First-principles data

At the DD-PBE0 on HSE06 geometries level, a pair made of Ga on the As site and substitutional N on the As site in zincblende gallium(III) arsenide (No. 216) (charge -1, spin 1/2, about C1 symmetry, nucleus: As with 4 Ga at 2.44 to 2.59 Å, 3.81 Å from the atom with the most spin) (remark: the isotropic part lacks core polarization) shows a Fermi contact hyperfine constant of ⁷⁵As of 56.6 MHz and an axial component T of the As-75 hyperfine tensor (A∥ = a_iso + 2T) of 15.1 MHz.